AcBaLiTe3 in Cmcm was studied in DFT-PBE, where its net moment equals 0.00 μB/atom. Within DFT-PBE, ScAsO4 in Cmmm is found to have a net moment of 0.00 μB/atom. CdLuKF6 in P-3 was studied in DFT-r2SCAN, where its net moment equals 0.00 μB/atom. Within r2SCAN+rVV10, Bi2Ca2TeCl5 in R-3m is found to have a volume of 29.8 Å³/atom. Within DD-r2SCANH, normal spinel TiMg2O4 is found to have a calculated band gap of 7.74 eV. In2AgPtMg2 in F222 was studied in DFT-PBE, where its volume equals 20.8 Å³/atom. Within DFT-PBE, Pb2CsI2Cl3 in C2/c is found to have an energy of formation of -1.21 eV/atom. Within DFT-r2SCAN, V2FeP3 in R-3c is found to have a volume of 13.7 Å³/atom. Within DFT-HSE06, Cs4I4O10 in P1 is found to have a calculated least direct gap of 3.47 eV. BeCaPN3 in Cc was studied in DFT-r2SCAN, where its energy of formation equals -1.21 eV/atom. Within DFT-r2SCAN, VK3O4 in I-42m is found to have a density of 2.61 g/cm³, an energy above competing phases of 57 meV/atom and a cohesive energy of 4.64 eV/atom. NbLa3Sb5 in P6_3/mcm was studied in DFT-PBE, where its density equals 7.38 g/cm³, its energy above competing phases equals 25 meV/atom, its cohesive energy equals 4.60 eV/atom and its states at Fermi level equals 0.58 per eV per atom.